{"formula": "hexagonal AsMoNi", "sg": "P-62m, No. 189", "xc": "PBE", "formation energy [eV per atom]": -0.20}
{"formula": "rhombohedral Cl9SSb", "sg": "R-3m, No. 166", "xc": "r2SCAN+D4", "density [g/cm³]": 2.64, "energy above competing phases [meV/atom]": -43}
{"formula": "tetragonal CoO6PbRa2", "sg": "I4/mmm, No. 139", "xc": "r2SCAN+U", "largest atomic moment [μB]": 2.46, "magnetisation [T]": 0.00, "size of the spin polarisation at Fermi level [%]": 0.0, "lead of parallel spins over the best other order [meV per magnetic atom]": -11}
{"formula": "orthorhombic Ce2Co2Zn", "sg": "Cmce, No. 64", "xc": "r2SCAN", "volume [Å³ per atom]": 18.4}